Calculations on a two-dimensional (2D) nanosheet of Br6Cd2Pb with PET-OMAD-S (machine-learned potential) (remark: doubtful: the cell and its end members may not have kept one structure) yield an energy of mixing from PbBr2 and CdBr2 as such sheets of 8.302 meV/atom.